Simulation summary

According to MACE-MPA-0 (machine-learned potential), a substitutional Pt impurity at the Ni site (Pt_Ni) in Ni2As (Fm-3m, cubic) (on 1 of 16 sublattice sites) has a substitution energy E_sub of 0.27 eV.
At the DFT (r2SCAN) level, Bi substituting for Se in 1T-SnSe2 (P-3m1) (1 in 18) (remark: doubtful: it includes the strain energy of another functional's geometry) shows a substitution energy E_sub of 1.88 eV.
At the WC level, Ti substituting for Sn in Cu2HgSnS4 (I-42m) (1 in 4) (remark: doubtful: it includes the strain energy of another functional's geometry) shows a substitution energy E_sub of -2.43 eV.
According to DFT (PBEsol), Sn substituting for Al (site 2 of 4) in Sr3MgAl8 (R3m) (1 in 32) has a substitution energy E_sub of -0.49 eV.
According to MACE-MPA-0 (machine-learned potential), a substitutional Au impurity at the Hg site (Au_Hg) in Li2HgSnTe4 (I-42m, tetragonal) (on 1 of 4 sublattice sites) has a substitution energy E_sub of 0.54 eV.
At the DFT (r2SCAN) level, Ni substituting for Cu in AuCuIn (I4mm) (1 in 9) shows a substitution energy E_sub of 0.04 eV.
According to DFT (LDA), a substitutional Cd impurity at the Zn site (Cd_Zn) in ZrCuSiAs-type LaZnAsO (P4/nmm, tetragonal) (on 1 of 8 sublattice sites) (remark: doubtful: it includes the strain energy of another functional's geometry) has a substitution energy E_sub of 0.38 eV.
At the PET-OMat-S (machine-learned potential) level, a substitutional Ag impurity at the Pd site (Ag_Pd) in Mg4Pd3 (R-3, rhombohedral) (on 1 of 12 sublattice sites) shows a substitution energy E_sub of 0.95 eV.
At the SOGGA11 level, Ti substituting for Zr (8-fold site) in Zr5Pb3Te (P63/mcm) (1 in 20) (remark: doubtful: it includes the strain energy of another functional's geometry) shows a substitution energy E_sub of 0.63 eV.
At the LAK level, a substitutional Ti impurity at the Pt site (Ti_Pt) in Pt2B (P63/mmc, hexagonal) (on 1 of 16 sublattice sites) (remark: doubtful: it includes the strain energy of another functional's geometry) shows a substitution energy E_sub of -1.53 eV.
At the hybrid DFT (HSE06) level, a substitutional Mn impurity at the Rh site (Mn_Rh) (4-fold site) in La2Rh3CuAl4 (P-4m2, tetragonal) (on 1 of 12 sublattice sites) shows a substitution energy E_sub of 2.05 eV.
At the optB88-vdW level, a substitutional Zn impurity at the Al site (Zn_Al) (next to 6 Ni) in Pt2Ni2Cu2Al9 (P-3m1, trigonal) (on 1 of 27 sublattice sites) (remark: doubtful: it includes the strain energy of another functional's geometry) shows a substitution energy E_sub of 0.76 eV.
According to PET-MAD-S 1.6 (machine-learned potential), a substitutional Se impurity at the Sn site (Se_Sn) in stannite CZTS (on 1 of 4 sublattice sites) has a substitution energy E_sub of 2.74 eV.
According to DFT (r2SCAN), Zn substituting for Si in ZrSiS (P4/nmm) (1 in 8) (remark: doubtful) has a substitution energy E_sub of 0.83 eV.
At the hybrid DFT (HSE06) level, a substitutional Cu impurity at the Co site (Cu_Co) in L12 CoPt3 (on 1 of 8 sublattice sites) (remark: doubtful: it includes the strain energy of another functional's geometry) shows a substitution energy E_sub of 0.82 eV.
At the r2SCAN+SOC level, a substitutional Hf impurity at the Ti site (Hf_Ti) in TiMoAuAl (Pmmm, orthorhombic) (on 1 of 8 sublattice sites) (remark: doubtful: it includes the strain energy of another functional's geometry) shows a substitution energy E_sub of 0.28 eV.
At the vdW-DF-cx level, a substitutional As impurity at the S site (As_S) (next to 3 Zr) in ZrSnS2Se2 (P3m1, trigonal) (on 1 of 8 sublattice sites) (remark: doubtful: it includes the strain energy of another functional's geometry) shows a substitution energy E_sub of 2.63 eV.
According to DFT (r2SCAN), Al substituting for Zn (site 2 of 2) in MgRh5Zn4 (P4/mmm) (1 in 16) has a substitution energy E_sub of -1.74 eV.
At the mBEEF level, a substitutional Ca impurity at the Mg site (Ca_Mg) in NaMgSb (P4/nmm, tetragonal) (on 1 of 16 sublattice sites) (remark: doubtful: it includes the strain energy of another functional's geometry) shows a substitution energy E_sub of -0.26 eV.
According to DFT (r2SCAN), Sc substituting for Ba in Ba2Nb5O9 (P4/mmm) (1 in 4) has a substitution energy E_sub of 2.65 eV.
According to mBEEF, a substitutional As impurity at the Te site (As_Te) (next to 2 Cd and 2 Hg) in Cd4HgS3Te2 (Cm, monoclinic) (on 1 of 6 sublattice sites) (remark: doubtful: it includes the strain energy of another functional's geometry) has a substitution energy E_sub of 1.13 eV.
According to DFT (r2SCAN), Se substituting for S in RaS2 (C2/c) (1 in 16) has a substitution energy E_sub of 0.16 eV.
According to hybrid DFT (HSE06), a substitutional Te impurity at the Cl site (Te_Cl) (next to 1 Na and 1 Sc) in NaScIn2Cl6 (R3, rhombohedral) (on 1 of 18 sublattice sites) (remark: doubtful: it includes the strain energy of another functional's geometry) has a substitution energy E_sub of 2.62 eV.
According to SevenNet-0 (machine-learned potential), a substitutional Sr impurity at the Ta site (Sr_Ta) (7-fold site) in Ta3B4 (Immm, orthorhombic) (on 1 of 15 sublattice sites) has a substitution energy E_sub of 4.01 eV.